HISS gives C$_{10}$H$_6$B$_2$F$_4$N$_4$ (C2/m, monoclinic) (at 4 GPa) a calculated smallest direct gap of 5.239 eV.